AM05 predicts that Cs2SSb2SeTe2 (P1, #1) has a calculated smallest direct gap of 1.425 eV.